DFT results

When Sr₂Cu₃O₅ (space group #65) is calculated with MS-PBEl, the density of states N(E) averaged over approximately E_F ± 0.4 eV is 0.256 states/eV per atom.
We ran DFT-r2SCAN on a Ti_V center (8-fold site) in V₅B₂C (space group #140) (doped with 10% titanium) and found that its density of states N(E) averaged over approximately E_F ± 0.4 eV is 0.522 states/eV per atom.
We ran DFT-r2SCAN on a Ni_Si center in Sc₅SiTe₄ (space group #87) (sublattice concentration 1/4) and found that its density of states N(E) averaged over approximately E_F ± 0.4 eV is 0.464 states/eV per atom.
When a neutral V_N center in Ti₄SnBiN₂ (space group #187) (32 atoms/cell) is calculated with DFT-HSE06, the density of states N(E) averaged over approximately E_F ± 0.4 eV is 0.499 states/eV per atom.
We ran DFT-PBEsol on an Ir_Pt center in Pt₂Al (space group #225) (sublattice concentration 1/16) and found that its density of states N(E) averaged over approximately E_F ± 0.4 eV is 0.341 states/eV per atom.
When a neutral V_In center (next to 2 P and 2 Sb) in In₆NPSb₄ (space group #25) (24 atoms/cell) is calculated with DFT-PBEsol, the density of states N(E) averaged over approximately E_F ± 0.4 eV is 0.403 states/eV per atom.
We ran DFT-r2SCAN on HfNb3O8 (space group R-3m) (remark: doubtful: the average over energy may be far from the value at the Fermi level itself, and can even change the other way) and found that its density of states N(E) averaged over approximately E_F ± 0.4 eV is 0.632 states/eV per atom.
When Ti₃Pt₄Si₄ (space group #71) is calculated with HISS, the density of states N(E) averaged over approximately E_F ± 0.4 eV is 0.191 states/eV per atom.